DFT results

When tetragonal strontium titanium tin oxide Sr24Ti7SnO40 in No. 119 is calculated with r²SCANh, the theoretical bandgap is 3.97 eV.
We ran HSE06 hybrid DFT on triclinic molybdenum indium aluminum antimonide MoIn3Al8Sb12 in No. 1 and found that its theoretical bandgap is 0.27 eV.